Computed values

When HfTi2Fe3IrRh2Ga3 [Cm] is calculated with HSE06, the alloy formation enthalpy from the Imm2 parent compounds HfTi$_{2}$Fe$_{3}$Rh$_{3}$Ga$_{3}$ and HfTi$_{2}$Fe$_{3}$Ir$_{3}$Ga$_{3}$ is -1.297 meV per atom.